DFT results

| Compound | Symmetry | Functional | Formation energy from the elements [eV/atom] |
|---|---|---|---|
| orthorhombic BaSb$_{2}$SnZn | Cmc2$_{1}$ | PBEsol | -0.46 |